Compound & Space group & Method & Result \\
\hline
Zr2Pt9Zn & P4/mmm & r2SCAN meta-GGA & average volume of zirconium atoms by Bader partitioning 11.3 Å3; average volume of platinum atoms by Bader partitioning 17.4 Å3; average volume of zinc atoms by Bader partitioning 10.2 Å3 \\
Ti2Mo2Ni & I4/mmm & r2SCAN meta-GGA & average volume of titanium atoms by Bader partitioning 10.3 Å3; average volume of molybdenum atoms by Bader partitioning 17.9 Å3; average volume of nickel atoms by Bader partitioning 17.6 Å3 \\
Sr4Fe3RuO12 & P4/mmm & r2SCAN+U & average volume of strontium atoms by Bader partitioning 15.4 Å3; average volume of iron atoms by Bader partitioning 6.8 Å3; average volume of ruthenium atoms by Bader partitioning 9.2 Å3; average volume of oxygen atoms by Bader partitioning 12.0 Å3 \\
Na8AmSi6O18 & R-3m & r2SCAN meta-GGA & average volume of sodium atoms by Bader partitioning 8.5 Å3; average volume of americium atoms by Bader partitioning 15.8 Å3; average volume of silicon atoms by Bader partitioning 2.8 Å3; average volume of oxygen atoms by Bader partitioning 17.4 Å3 \\
TaNb6 & I4/mmm & r2SCAN meta-GGA & average volume of tantalum atoms by Bader partitioning 19.0 Å3; average volume of niobium atoms by Bader partitioning 17.9 Å3 \\
C10H12BrNO3 & P21 & r2SCAN+rVV10 & average volume of carbon atoms by Bader partitioning 8.5 Å3; average volume of hydrogen atoms by Bader partitioning 5.8 Å3; average volume of oxygen atoms by Bader partitioning 15.6 Å3; average volume of nitrogen atoms by Bader partitioning 14.7 Å3; average volume of bromine atoms by Bader partitioning 34.3 Å3 \\
MnPdRhO6 & P-31c & r2SCAN meta-GGA & average volume of manganese atoms by Bader partitioning 7.1 Å3; average volume of palladium atoms by Bader partitioning 10.4 Å3; average volume of rhodium atoms by Bader partitioning 10.3 Å3; average volume of oxygen atoms by Bader partitioning 10.1 Å3 \\
La2MnRh3Ge4 & P-4m2 & r2SCAN meta-GGA & average volume of lanthanum atoms by Bader partitioning 21.3 Å3; average volume of manganese atoms by Bader partitioning 13.2 Å3; average volume of rhodium atoms by Bader partitioning 19.3 Å3; average volume of germanium atoms by Bader partitioning 18.6 Å3 \\
Na3Ca3AlSb4 & P63mc & r2SCAN+rVV10 & average volume of sodium atoms by Bader partitioning 11.1 Å3; average volume of calcium atoms by Bader partitioning 16.0 Å3; average volume of aluminum atoms by Bader partitioning 9.4 Å3; average volume of antimony atoms by Bader partitioning 58.3 Å3 \\
Y7Co3 & P21 & r2SCAN meta-GGA & average volume of yttrium atoms by Bader partitioning 22.1 Å3; average volume of cobalt atoms by Bader partitioning 32.8 Å3 \\
MnCo2InC & P4/mmm & r2SCAN meta-GGA & average volume of manganese atoms by Bader partitioning 10.8 Å3; average volume of cobalt atoms by Bader partitioning 11.5 Å3; average volume of indium atoms by Bader partitioning 17.2 Å3; average volume of carbon atoms by Bader partitioning 9.4 Å3 \\
K2PoCl8 & C2/m & r2SCAN+rVV10 & average volume of potassium atoms by Bader partitioning 21.5 Å3; average volume of polonium atoms by Bader partitioning 18.5 Å3; average volume of chlorine atoms by Bader partitioning 33.5 Å3 \\